DFT results

With r²SCAN+rVV10, we obtain for rutile TiO2 with 2 Al for Ti and 1 O vacancy in 8 formula units (lowest arrangement found, (100) film at -1% biaxial strain, space group P1) (remark: not checked against measurements) a mean bond length of Al of 1.868 Å, a shortest bond of Al of 1.776 Å, an effective coordination number of Al of 5.4, a largest displacement of Al from its ideal site of 0.28 Å, a mean bond length of Ti of 1.922 Å and a shortest bond of Ti of 1.746 Å.